Calculated properties

NiCp2 adsorbed on Si(100)-(2×1), with one H on each dimer atom, coverage 0.85 per nm², reacted: 2 of its C on 1 Si, inserted into a surface bond, and in the adsorbate 2 Ni-C bonds opened, and in the surface 1 Si-Si bond opened; RPBE-D3//r2SCAN+rVV10 (remark: not checked against measurements; other products may be lower); energy of reactive adsorption from the gas phase, negative for exothermic adsorption -0.89 eV
butanal adsorbed on dried amorphous SiO2, with strained, exposed Si and 1.4 free OH per nm², coverage 0.69 per nm², reacted: its O on 1 Si, 1 of its C on 1 O, inserted into a surface bond, and in the surface 1 Si-O bond opened; RPBE-D3//r2SCAN+rVV10 (remark: the same calculation in r2SCAN+rVV10 missed its lab check; one small patch, and a learned potential made the glass; the surface is metastable, as it has a lower form; other products may be lower); energy of reactive adsorption from the gas phase, negative for exothermic adsorption -2.01 eV